Calculated properties

With HISS, we obtain for Zn substituting for Mn in ZrMnGe2 in P4/nmm (1 in 8) an electronic DOS in a window of about ±0.4 eV centered on the Fermi energy of 0.262 states/eV per atom, a degree of spin polarisation around E_F of -10.46 %, a cell spin magnetic moment of 28.69 μ_B and a highest spin moment of any atom of 4.280 μ_B.

With r²SCAN+D3(BJ), we obtain for an orthorhombic CuSbSe(010) slab in Pnma (4.1 Å thin film) a γ_surf of 0.52 J/m2.

Calculations on a tetragonal Au5Ag4Zn(110) slab in P4/mmm (8.1 Å thin film) with r2SCAN (remark: doubtful) yield an electronic DOS in a window of about ±0.2 eV centered on the Fermi energy of 0.259 states/eV per atom.

With r²SCAN+rVV10, we obtain for tetragonal Cr2FePt9 in P4/mmm an electronic DOS in a window of about ±0.4 eV centered on the Fermi energy of 0.910 states/eV per atom, a degree of spin polarisation around E_F of 38.08 % and a highest spin moment of any atom of 3.614 μ_B.

Calculations on tetragonal AgCu2MnSe4 in I-42m with LDA yield an electronic DOS in a window of about ±0.4 eV centered on the Fermi energy of 0.527 states/eV per atom, a degree of spin polarisation around E_F of 46.76 % and a highest spin moment of any atom of 3.030 μ_B.

With PET-OMat-S (machine-learned potential), we obtain for substitutional Ge on the Ni site (GeNi) in L12 Ni3Fe (on 1 of 24 sublattice sites) a substitution energy of -0.15 eV.

Calculations on Lu3NiGa2InGe2 in Amm2 with HSE06 yield an electronic DOS in a window of about ±0.4 eV centered on the Fermi energy of 0.311 states/eV per atom.

Calculations on Bi substituting for Nb in Hf2NbS3Te3 in P3m1 (1 in 4) with optB86b-vdW (remark: doubtful: it includes the strain energy of another functional's geometry) yield a substitution energy of 2.07 eV.

With PET-MAD-S 1.6 (machine-learned potential), we obtain for orthorhombic Hf3SiN in Cmcm (remark: without LO-TO splitting) a highest phonon wavenumber at q = 0 (without LO–TO splitting) of 575 1/cm.

Calculations on an orthorhombic CaRhBi(010) slab in Pnma (9.3 Å thin film) with PBEsol yield an E_vac − E_F of 3.64 eV.

With r²SCAN+D3(BJ), we obtain for a two-dimensional crystal of trigonal Mg2VI6 in P-31m (1L nanosheet) a magnetic moment per atom of 0.33 μB/atom.

With PBEsol, we obtain for a trigonal Co2NiAl3(11-20) slab in P3m1 (5.4 Å thin film) an electronic DOS in a window of about ±0.2 eV centered on the Fermi energy of 0.747 states/eV per atom, a degree of spin polarisation around E_F of -32.69 % and a highest spin moment of any atom of 1.611 μ_B.

Calculations on a L12 TiRh3(111) slab (13.2 Å thin film) with r²SCAN+SOC yield an E_vac − E_F of 4.64 eV.

Calculations on monoclinic Sr2ZrSnO6 in P21/c with HSE06 yield a theoretical E_gap of 5.99 eV.

Calculations on Ti5Pd in P4/mmm with PBEsol yield a volume of 16.2 Å³ per atom.

Calculations on substitutional Pd on the Ag site (PdAg) (site 4 of 4) in monoclinic Ag4CdGe2S7 in Cc (on 1 of 8 sublattice sites) with OFR2 (remark: doubtful: it includes the strain energy of another functional's geometry) yield a substitution energy of 0.68 eV.

With r²SCAN+SOC, we obtain for substitutional Br on the Te site (BrTe) (site 1 of 2) in rhombohedral Y8SbTe4Se3 in R-3m (on 1 of 8 sublattice sites) an electronic DOS in a window of about ±0.4 eV centered on the Fermi energy of 0.455 states/eV per atom.

With r2SCAN, we obtain for orthorhombic V2Ga3Si in Fdd2 (remark: doubtful: the reference from which the result counts may be unsound) an excess enthalpy over a mechanical mixture of Fddd VGa2 and Fddd VSi2 of -10.41 meV/atom.

Calculations on tetragonal Ti5Zn4Al in P4/mmm with r2SCAN yield a magnetic moment per atom of 0.48 μB/atom.

Calculations on a rhombohedral AlB3N4(11-20) slab in R3m (5.4 Å thin film) with r2SCAN yield a γ_surf of 0.37 J/m2.

With LDA, we obtain for a neutral interstitial F atom (F_i) in rhombohedral BSiPN4 in R3 (49-atom supercell) a theoretical width of the largest electronic gap close to E_F of 4.002 eV and a theoretical occupied-unoccupied gap of 0.000 eV.

Calculations on a trigonal ScAgSe2(10-10) slab in P-3m1 (6.7 Å thin film) with PBEsol yield a γ_surf of 0.57 J/m2.

With r2SCAN, we obtain for a neutral Rh vacancy (next to 10 Rh and 2 Ru) in Ru5Rh7 in P2/m (24-atom cell) an average nearest-neighbor outward relaxation at the defect site of -0.017 Å and a greatest distance moved by any host atom of 0.028 Å.

With HSE06, we obtain for substitutional Cs on the Rb site (CsRb) in tetragonal Rb2HgSnTe4 in I-42m (on 1 of 8 sublattice sites) a theoretical width of the largest electronic gap close to E_F of 1.459 eV and a theoretical occupied-unoccupied gap of 1.459 eV.

With r2SCAN, we obtain for a neutral Ge-on-Si antisite (GeSi) (site 2 of 6) in monoclinic Si8CGe7 in Cm (32-site supercell, all Δμ = 0 relative to the elemental phases) a formation enthalpy of 0.07 eV.

With r2SCAN, we obtain for monoclinic Cu2SnS2Se in Cm a theoretical occupied-unoccupied gap of 0.000 eV.

Calculations on a monoclinic VPt3(001) slab in P21/m (8.9 Å thin film) with PBEsol yield an E_vac − E_F of 5.35 eV.

Calculations on monoclinic HfTaS2Se2 in C2/m with mBEEF yield an electronic DOS in a window of about ±0.4 eV centered on the Fermi energy of 0.366 states/eV per atom.

With PET-OMat-S (machine-learned potential), we obtain for substitutional Cr on the Al site (CrAl) in B20 PtAl (on 1 of 16 sublattice sites) a substitution energy of 2.14 eV.

With HSE06, we obtain for an orthorhombic BaMg2O3(100) slab in Immm (3.5 Å thin film) a theoretical E_gap of 3.52 eV.

With PBEsol, we obtain for a neutral B vacancy (VB) in orthorhombic Ir3B2 in Fdd2 (30-atom cell, Ir-rich growth conditions) a formation enthalpy of 1.53 eV.

With PET-MAD-S 1.6 (machine-learned potential), we obtain for monoclinic MgHg4STeSe3 in Pm a K_0 of 45 GPa.